We ran DFT-r2SCAN on the (010) facet of Cu2InAlSe3S (No. 1) (terminated by Se over In, from the bulk band edges) and found that its IP is 5.2 eV.